Computed values

## monoclinic HfO2 [P21/c, no. 14], Sr at the Hf position complexed with a missing O atom, energetically preferred configuration in each charge state
HSE results
remark: not checked against measurements
formation energy change ΔE_form of the defect in charge state 0 for a -1.5% hydrostatic change in cell volume: 159 meV
formation energy change ΔE_form of the defect in charge state 0 for a +1.5% hydrostatic change in cell volume: -173 meV
change in defect formation energy at -2% biaxial strain in the (001) plane for charge state 0: 288 meV
change in defect formation energy at +2% biaxial strain in the (001) plane for charge state 0: -351 meV
formation energy relative to the unstrained crystal at -1% strain under [100] uniaxial stress, defect charge 0: 35 meV
formation energy relative to the unstrained crystal at +1% strain under [100] uniaxial stress, defect charge 0: -49 meV

## addition channel of the gas-phase WOCl4 + HCOOH reaction leading to W(HCOO)(OH)Cl4
r²SCAN-D4//ωB97X-D3(BJ) results
remark: not checked against measurements
enthalpy of reaction at 298 K: 17.2 kJ/mol

## amorphous In-Zn oxide (In:Zn = 2:1), In atom (with a share of the trapped electrons; neighbours O at 2.15, 2.25, 2.31 and 2.31 Å; nearest metal In at 2.77 Å; 2.65 Å from the defect) at interstitial H (charge -1; as a hydroxyl; nearest metals In at 2.5 Å, Zn at 2.5 Å, In at 2.6 Å, In at 2.7 Å and In at 3.0 Å)
HSE06 ΔSCF on r²SCAN geometries results
remark: not checked against measurements; a learned potential made the glass; it may ionize in a larger cell; metals trap two of the electrons, and in HSE06 such forms are almost never as stable as charge +1; without the cell's charged background, about 0.2 eV higher per unit of positive charge
ΔE_B(In 3d) with respect to the pristine-film In average: -0.13 eV

## amorphous Al2O3 slab bearing 7.2 OH per square nanometer of surface, band of the O-H stretch of hydrogen-bonded OH bonded to two Al (the lower in wavenumber of 2 such; one mode per cell) at the reacting site after the step O-H* + HfCl4 → O-HfCl3* + HCl, cell area 1.1 nm²
rev-vdW-DF2 results
remark: one small patch, and a learned potential made the glass; other bonds also changed, which the equation doesn't show; the product may have lower forms
average interatomic distance in the bonds that stretch: 1.026 Å

## cubic GaP, N at the P position complexed with O at the P position, net charge 0, electron spin 1/2, roughly Cs local symmetry
r²SCAN on HSE06 geometries results
total spin population on the Ga atoms: 0.57 electrons
total spin population on the N atoms: 0.08 electrons
total spin population on the O atoms: 0.07 electrons
total spin population on the P atoms: 0.27 electrons

## quartz (SiO2) [P3221, no. 154], Tc at the Si position, charge -1, spin 2, about C2 symmetry, nucleus: Si with 4 O at 1.58 to 1.63 Å, 3.19 Å from the atom with the most spin, mean of 2 alike
HSE results
integrated spin magnetization in the atom's Voronoi volume: 0.011 electrons
s-projected spin magnetization within the atom's PAW sphere: 0.003 electrons
N_p↑ − N_p↓ in the atom's PAW sphere: 0.004 electrons
atomic d spin population ρ_d (PAW sphere): 0.004 electrons

## Si2CN4 [Aea2, no. 41], Ba at the Si position
DD-RSH-CAM results
remark: this charge state isn't settled
distance between Ba and its nearest neighbor N in the +2 charge state: 2.58 Å
magnitude of the Ba displacement from its lattice site for defect charge +2: 1.65 Å
distance between Ba and its nearest neighbor N in the +1 charge state: 2.59 Å
magnitude of the Ba displacement from its lattice site for defect charge +1: 1.54 Å
distance between Ba and its nearest neighbor N in the 0 charge state: 2.66 Å
magnitude of the Ba displacement from its lattice site for defect charge 0: 1.64 Å

## gaseous NiF(dmap), name: (1-dimethylamino-2-propoxo)fluoronickel
G0W0@ωB97X-D3(BJ)//ωB97X-D3(BJ) results
remark: not checked against measurements
binding energy of occupied level 7 counted down from the HOMO, degenerate levels counted once: 10.5 eV
binding energy of occupied level 8 counted down from the HOMO, degenerate levels counted once: 10.8 eV
binding energy of occupied level 9 counted down from the HOMO, degenerate levels counted once: 11.3 eV
binding energy of occupied level 10 counted down from the HOMO, degenerate levels counted once: 11.8 eV
binding energy of occupied level 11 counted down from the HOMO, degenerate levels counted once: 12.0 eV
binding energy of occupied level 12 counted down from the HOMO, degenerate levels counted once: 12.4 eV

## sphalerite ZnSe, Ga at the Zn position, q = +1, n_def = 1 × 10²⁰ cm⁻³, no scattering by free carriers
r²SCAN + T-matrix and Boltzmann transport results
remark: this method missed its lab check on dopants that give free carriers; the defect's scattering is probably a little low
LTC at 300 K with a 20 nm boundary MFP: 3.96 W/mK
LTC at 300 K with a 100 nm boundary MFP: 7.93 W/mK
LTC at 300 K with a 1000 nm boundary MFP: 13.4 W/mK

## 4H-SiC [P63mc, no. 186], Al at the Si position complexed with O at the C position, 4H polytype, charge 0, spin 1/2, on the hexagonal site of C and the quasi-cubic site of Si, about C1 symmetry, nucleus: O with 2 Si at 1.77 to 1.78 Å and 1 Al at 1.94 Å, part of the defect, 2.58 Å from the atom with the most spin
HSE results
¹⁷O A-tensor eigenvalue of smallest magnitude: -160 MHz
intermediate-magnitude principal value of the ¹⁷O hyperfine tensor: -160 MHz
largest-magnitude principal value of the ¹⁷O hyperfine tensor: -187 MHz
core correction A_1c to the ¹⁷O Fermi-contact hyperfine coupling: 4.49 MHz

## reaction H2* + I* → HI* + H* on Al-terminated D023-ZrAl3(110)
rev-vdW-DF2 results
remark: this method missed its lab check
activation energy E_a (reference: reactants adsorbed separately): 1.56 eV

## w-AlN, Ga at the Al position complexed with Zr at the Al position, charge 0, spin 1/2, about Cs symmetry, nucleus: Ga with 4 N at 1.92 to 1.96 Å, part of the defect, 3.32 Å from the atom with the most spin
HSE results
remark: the isotropic part lacks core polarization
principal value of A(⁶⁹Ga) closest to zero: 97.1 MHz
intermediate-magnitude principal value of the ⁶⁹Ga hyperfine tensor: 97.7 MHz
largest-magnitude principal value of the ⁶⁹Ga hyperfine tensor: 110 MHz

## clean (111) surface of platinum, C atom (in C2H5Zn; bonded to 2 H, C and Zn) of the adsorbed product of the step ZnEt2 → ZnEt* + Et*, surface concentration Γ = 0.94 nm⁻²
r²SCAN on r²SCAN+rVV10 geometries results
remark: the program warned about the relaxation's electronic state; the product may have lower forms
Bader effective charge of carbon in the ground state: -0.25 e
Bader atomic charge q(C) in the core-hole final state, hole charge counted: -1.11 e
change in adsorbate Bader electron population from the ground state to the core-hole state (overestimates electron transfer): 0.59

## Mg solute at the Σ9(221)[1-10] STGB in fcc Ir, solute coverage of one atom per 0.89 nm²
GGA-PBEsol results
remark: only its sign in r2SCAN was checked against measurements
change in Griffith work of interfacial separation per solute atom (Rice-Wang, negative if embrittling), solute at the energetically preferred site on either fracture surface: -1.26 eV

## freestanding (100)-oriented antipolar Pbca ZrO2 thin film with a thickness of 6 cation layers, top and bottom surfaces each with 2 NH3 added per 27 Å², Miller indices of the 10.1 × 5.3 × 5.1 Å cell
one-shot HSE06 on r²SCAN+rVV10 orbitals and geometries results
remark: not checked against measurements; the bare film is only metastable
adsorption energy per NH3 relative to the bare film (negative if favorable): -0.974 eV

## surface reaction SiI3N(C(CH3)(NCH(CH3)2))(CH(CH3)2)(ads) → SiI2N(C(CH3)(NCH(CH3)2))(CH(CH3)2)(ads) + I(ads) on CoSi2(110) with Co/Si termination
harmonic transition-state theory on rev-vdW-DF2 results
remark: this method missed its lab check on barriers; a lower, chelated state may have been missed; further bonds break past the saddle
lg(k_fwd/s⁻¹) at 200 °C: 10.2
lg(k_fwd/s⁻¹) at 300 °C: 10.7
lg(k_fwd/s⁻¹) at 400 °C: 11.1

## amorphous In-Zn oxide (In:Zn = 1:2), O atom (neighbours Zn at 1.95 Å (which has 4 O), Zn at 1.96 Å (4 O), Zn at 2.01 Å (4 O), In at 2.28 Å (7 O)), defect-free, quenched sample 3, 1 eV broadening, energy scale calibrated to ZnO's measured peak
r²SCAN with half a core hole results
remark: not checked against measurements; a learned potential made the glass
σ_peak (O K-edge absorption, 1st of 2 peaks): 0.97 Mb
X-ray absorption cross-section σ at the 2nd of 2 O K-edge peaks: 1.18 Mb

## bare h-La2O3(0001), Cl atom (bonded to Mo) of intact adsorbed MoO2Cl2, surface concentration Γ = 0.83 nm⁻²
r²SCAN ΔSCF on r²SCAN+rVV10 geometries results
remark: its lab check passed, but had no case like this; a little less sure, as it converged slowly
Cl 2p3/2 BE (vs. E_vac of the adsorbate-free surface, one-point calibration to experiment): 202.93 eV

## Ru(0001) with 1 ML of H in fcc sites, surface Ru atom (bonded to 2 H and 9 Ru, and to Si of the adsorbate; 0.1 Å above the adsorbate-free surface's top heavy atom; one of 2 alike) beside intact adsorbed SiCl2, surface concentration Γ = 0.99 nm⁻²
RPBE ΔSCF on r²SCAN+rVV10 geometries results
remark: its lab check passed, but had no case like this; a bond of the surface opens
Ru 3d5/2 core-level binding energy (CLBE, Fermi-level reference, aligned to one measured peak): 279.80 eV
Ru 3d5/2 chemical shift referenced to the substrate's own Ru 3d5/2 line: -0.19 eV

## amorphous indium gallium zinc oxide with an atomic ratio of In:Ga:Zn = 1:2:1, O atom (bonded to 2 Ga and 2 Zn; 3.58 Å from the defect) at interstitial H (charge +1; as a hydroxyl; nearest metals Ga at 2.4 Å, Ga at 2.4 Å, Zn at 2.6 Å, Zn at 2.7 Å and In at 2.8 Å)
HSE06 on r²SCAN geometries results
remark: such values missed their lab check; a learned potential made the glass
¹⁷O quadrupolar coupling constant C_Q: 4.01 MHz

## monoclinic (P21/c) Hf0.5Zr0.5O2 with Sr on 3.12% of the cation sites, compensating vacancies on 1.56% of the O sites and uncompensated vacancies on 3.12% of the O sites, stress-free, one quasi-random Zr16Hf15SrO61 cell
HSE results
remark: not checked against measurements
calculated E_g (counting any defect levels): 1.69 eV

## zinc-blende BN, Cu at the B position, spin state with total moment 1 μB for defect charge -1 and 0 μB for defect charge -2
HSE06 + one-dimensional multiphonon theory results
remark: other routes probably dominate; such values missed their lab check badly, and real capture can be far faster
direct multiphonon electron capture cross-section at 300 K, charge state -1: 1.8e-23 cm²
direct multiphonon electron capture cross-section at 150 K, charge state -1: 2.5e-24 cm²
direct multiphonon electron capture cross-section at 450 K, charge state -1: 5.9e-23 cm²
direct multiphonon electron capture coefficient at 300 K for the defect in charge state -1: 3.3e-16 cm³/s
E_σ for electron capture near 300 K, initial charge state q = -1: 0.07 eV

## single H trapped at an O vacancy in amorphous In–Y–O with an In:Y cation ratio of 5:1, averaged over sites
HISS results
remark: a learned potential made the glass; not checked against measurements
reaction energy per H for filling the vacancy from H2 gas (negative = favorable), charge state 0 when empty and +1 when filled, Fermi level at the CBM: -0.26 eV
reaction energy per H for filling the vacancy from H2 gas (negative = favorable), charge state +2 when empty and +1 when filled, Fermi level at the CBM: -0.52 eV

## amorphous GeSe, one N2 molecule, at one cell's lowest site, centred 2.8 Å from the nearest atom of the undisturbed glass, closest contact N to Se 2.94 Å, at rest
r²SCAN+rVV10 results
remark: a learned potential made the glass
highest harmonic frequency from the guest-only partial Hessian: 2430 cm-1
harmonic wavenumber ν̃ of the 2nd highest guest mode in a rigid glass matrix: 210 cm-1
3rd highest harmonic frequency of the guest (host atoms fixed): 200 cm-1
4th highest harmonic vibrational wavenumber of the guest in the rigid glass: 140 cm-1
5th highest harmonic vibrational wavenumber of the guest in the rigid glass: 120 cm-1
6th highest harmonic vibrational wavenumber of the guest in the rigid glass: 80 cm-1